Task: estimate the DFT-r2SCAN result for orthorhombic La2Pd4Al5 (Fmmm, orthorhombic).
Answer: ρ 6.50 g cm⁻³, energy relative to the most stable decomposition products 32 meV atom⁻¹, cohesive energy 4.69 eV per atom and D(EF) 0.37 per eV per atom